DFT results

At the LAK level, RuCo₂NiSi₈ in R3m shows a mean density of states in a window of roughly ±0.4 eV centred on E_F of 0.295 states/eV per atom.